| Formula | System | Theory | Remark | E(+3/+2) − E_V, with E_V of amorphous InGaZnO4 [eV] | E(+3/0) − E_V, with E_V of amorphous InGaZnO4 [eV] | E(+1/0) − E_V, with E_V of amorphous InGaZnO4 [eV] |
|---|---|---|---|---|---|---|
| missing O atom with N added, near the boundary of amorphous SiO2 on amorphous InGaZnO4 (model 2) | 0.5 Å into the amorphous InGaZnO4 from interface 1 | TASK | one site in one model; one charge is only metastable; the glass itself may hold the carrier; includes a wider rearrangement of the stack; the same calculation in HSE06 missed its lab check | -0.40 | -0.16 | -0.63 |